Computed values

DD-r2SCAN gives a substitutional iridium impurity at the silicon site (Ir$_{Si}$) in β-Si$_3$N$_4$ (minimum-energy configuration at every charge state) (remark: not checked against measurements) an Ω$_{rel}$ for q = +1 with E$_F$ at the valence-band maximum of 5.7 Å³, a defect relaxation volume in charge state +1 at E$_F$ = E$_{CBM}$ of 8.0 Å³, a strain derivative of the defect formation energy, dE_f/dε, for biaxial tension in the (001) plane, q = +1, E$_F$ at the VBM of -105 meV/%, a rate of change of the formation energy with uniaxial-stress tensile strain along [100], q = +1, Fermi energy at the valence band edge, lowest value over orientations of -96 meV/% and a formation energy change per unit tensile strain under [100] uniaxial stress, highest value over orientations, q = +1, E$_F$ at the valence band maximum of 29 meV/%.
DD-r2SCAN predicts that the hydrogen interstitial next to the hydrogen interstitial (H$_{i}$–H$_{i}$) in monoclinic HfO$_2$ (minimum-energy configuration at every charge state) (remark: not checked against measurements) has a V$_{rel}$ (q = 0) of 3.6 Å³, a biaxial strain coefficient of the formation energy, (001) plane, tensile strain positive, charge state q = 0 of -64 meV/% and a strain coefficient of the formation energy for uniaxial stress along [100], tension positive, charge state q = 0 of -8 meV/%.
DFT (r2SCAN) predicts that a substitutional aluminum impurity at the silicon site (Al$_{Si}$) in 3C-SiC in F$\bar{4}$3m, no. 216 (minimum-energy configuration at every charge state) (remark: not checked against measurements) has an Ω$_{rel}$ for q = -1 with E$_F$ at the valence-band maximum of 3.7 Å³, a defect relaxation volume in charge state -1 at E$_F$ = E$_{CBM}$ of 4.2 Å³, a strain derivative of the defect formation energy, dE_f/dε, for biaxial tension in the (001) plane, q = -1, E$_F$ at the VBM of -71 meV/% and a rate of change of formation energy with axial tensile strain, stress applied along [110] only, charge -1, electron chemical potential at the valence band maximum of -38 meV/%.
DFT (r2SCAN) gives interstitial Pd in PdSi in Pnma (in an open site, not as a dumbbell, lowest such form found) a defect relaxation volume (96-site supercell) of 19.2 Å³ and a net atomic charge of interstitial Pd from Bader analysis of -1.16 e.
DFT (r2SCAN) predicts that substitutional silver (Ag$_{Si}$) in Si-I (minimum-energy configuration at every charge state) (remark: the spin is unsure) has an Ω$_{rel}$ for q = +1 with E$_F$ at the valence-band maximum of 5.1 Å³, a defect relaxation volume in charge state +1 at E$_F$ = E$_{CBM}$ of 2.2 Å³, a strain derivative of the defect formation energy, dE_f/dε, for biaxial tension in the (001) plane, q = +1, E$_F$ at the VBM of -39 meV/%, a rate of change of the formation energy with uniaxial-stress tensile strain along [110], q = +1, Fermi energy at the valence band edge, lowest value over orientations of -48 meV/% and a formation energy change per unit tensile strain under [110] uniaxial stress, highest value over orientations, q = +1, E$_F$ at the valence band maximum of 11 meV/%.
DFT (r2SCAN) gives the fluorine interstitial (F$_{i}$) in hcp Ru (minimum-energy geometry along the jump path) (remark: the same calculation in PBEsol missed its lab check) an Ω$_{rel}$ of 13.5 Å³.
DD-r2SCAN predicts that a substitutional silver impurity at the silicon site (Ag$_{Si}$) in α-quartz SiO$_2$ (minimum-energy configuration at every charge state) (remark: depends on the cell's size; not checked against measurements) has an Ω$_{rel}$ for q = -1 with E$_F$ at the valence-band maximum of 34.0 Å³, a defect relaxation volume in charge state -1 at E$_F$ = E$_{CBM}$ of 13.3 Å³, a strain derivative of the defect formation energy, dE_f/dε, for biaxial tension in the (001) plane, q = -1, E$_F$ at the VBM of -104 meV/%, a rate of change of the formation energy with uniaxial-stress tensile strain along [100], q = -1, Fermi energy at the valence band edge, lowest value over orientations of -49 meV/% and a formation energy change per unit tensile strain under [100] uniaxial stress, highest value over orientations, q = -1, E$_F$ at the valence band maximum of -36 meV/%.
DD-r2SCAN gives a substitutional boron impurity at the gallium site next to a substitutional arsenic impurity at the nitrogen site (B$_{Ga}$–As$_{N}$) in wurtzite GaN (minimum-energy configuration at every charge state) (remark: not checked against measurements) a V$_{rel}$ (q = 0) of 4.6 Å³, a biaxial strain coefficient of the formation energy, (001) plane, tensile strain positive, charge state q = 0 of -95 meV/%, a strain sensitivity of the defect formation energy under [100] uniaxial tensile stress, signed minimum over orientations (q = 0) of -51 meV/% and a strain sensitivity of the defect formation energy under [100] uniaxial tensile stress, signed maximum over orientations (q = 0) of 7 meV/%.
DFT-PBEsol gives W on Ti's site next to a vacancy of Ti in anatase TiO2 in I41/amd (in the lowest form on its migration path) (remark: not checked against measurements) an Ω$_{rel}$ for q = -2 with E$_F$ at the valence-band maximum of 1.7 Å³ and a defect relaxation volume in charge state -2 at E$_F$ = E$_{CBM}$ of 4.1 Å³.
DFT-PBEsol gives a substitutional silver impurity at the titanium site (Ag$_{Ti}$) in rock-salt TiN in Fm$\bar{3}$m, no. 225 (remark: not checked against measurements) an Ω$_{rel}$ of 5.9 Å³, a strain derivative of the formation energy under tensile biaxial strain in the (001) plane of -178 meV/% and a dE_f/dε (uniaxial stress ∥ [100], tensile ε > 0) of -74 meV/%.
DFT (r2SCAN) predicts that substitutional antimony (Sb$_{Ir}$) in fcc Ir in Fm$\bar{3}$m, no. 225 (remark: the same calculation in PBEsol missed its lab check) has an Ω$_{rel}$ of 5.0 Å³, a strain derivative of the formation energy under tensile biaxial strain in the (111) plane of -176 meV/% and a dE_f/dε (uniaxial stress ∥ [100], tensile ε > 0) of -52 meV/%.
DFT (r2SCAN) gives an aluminum monovacancy next to a substitutional fluorine impurity at the oxygen site (V$_{Al}$–F$_{O}$) in θ-Al$_2$O$_3$ in C2/m, no. 12 (minimum-energy configuration at every charge state) (remark: not checked against measurements) a V$_{rel}$ (q = 0) of -2.1 Å³.